First-principles data

| Formula | Space group | Functional | Result |
|---|---|---|---|
| Pd3Ag | Cmmm, no. 65 | r²SCAN | bulk modulus K 163 GPa |
| K2Cu3Br5 | C2/m | TPSS | calculated band gap Eg 1.5 eV |